Computed values

SevenNet-0 (machine-learned potential) gives the (11-20) surface of BaNiGa2 (R-3m) (8.3 Å film) an E_surf of 0.66 J m-2.
MACE-MPA-0 (machine-learned potential) gives the (0001) facet of rhombohedral Al4CoNi2 (R-3m) (thickness t = 12.9 Å) an E_surf of 1.59 J m-2.
r²SCAN+rVV10 predicts that the (10-11) facet of trigonal As2LaZn2 (P-3m1) (thickness t = 9.7 Å) (remark: doubtful: it includes the strain energy of another functional's geometry) has an E_surf of 0.69 J m-2.
HSE06 predicts that the (010) surface of MgPb2S3 (Immm) (11.5 Å film) has an E_surf of 0.09 J m-2.
rigid-ion Morse (force field) gives the (001) facet of orthorhombic calcium metagermanate perovskite (thickness t = 5.3 Å) (remark: doubtful) an E_surf of 1.65 J m-2.
HISS+SOC predicts that the (100) facet of tetragonal sodium tetraiodoaluminate (NaAlI4) (I-4) (thickness t = 10.7 Å) (remark: doubtful: it includes the strain energy of another functional's geometry) has an E_surf of 0.02 J m-2.
r²SCAN+SOC gives the (010) facet of monoclinic Sn2SrZn (P2_1/m) (thickness t = 9.0 Å) (remark: doubtful: it includes the strain energy of another functional's geometry) an E_surf of 0.59 J m-2.
HSE06 gives the (100) facet of tetragonal Nb6PtV (I4/mmm) (thickness t = 6.8 Å) (remark: doubtful: it includes the strain energy of another functional's geometry) an E_surf of 2.48 J m-2.
r2SCAN predicts that the (110) surface of CuAsTe3 (Cmc21) (12.4 Å film) has an E_surf of 0.16 J m-2.
r²SCAN+rVV10 predicts that the (11-20) facet of hexagonal ordered V2In0.5Ga0.5C (P-6m2) (thickness t = 7.4 Å) (remark: doubtful: it includes the strain energy of another functional's geometry) has an E_surf of 2.81 J m-2.
r²SCAN+rVV10 gives the (100) facet of tetragonal Ni2YZn4 (I4/mmm) (thickness t = 9.5 Å) an E_surf of 1.60 J m-2.
HSE06 predicts that the (10-10) facet of hexagonal GeHfIr (P6_3mc) (thickness t = 11.0 Å) (remark: doubtful: it includes the strain energy of another functional's geometry) has an E_surf of 1.98 J m-2.
r2SCAN predicts that the (010) facet of orthorhombic B4RuU (Cmmm) (thickness t = 14.0 Å) has an E_surf of 2.91 J m-2.
r²SCAN+D3(BJ) gives the (100) facet of tetragonal MgRbSb (P4/nmm) (thickness t = 7.3 Å) (remark: doubtful: it includes the strain energy of another functional's geometry) an E_surf of 0.55 J m-2.
r²SCAN+SOC gives the (100) facet of orthorhombic ordered Ge0.5Si0.5C (Ama2) (thickness t = 10.6 Å) (remark: doubtful: it includes the strain energy of another functional's geometry) an E_surf of -0.20 J m-2.
HSE06 predicts that the (010) surface of Cs4PtO4 (C2/m) (6.6 Å film) (remark: doubtful: it includes the strain energy of another functional's geometry) has an E_surf of 0.30 J m-2.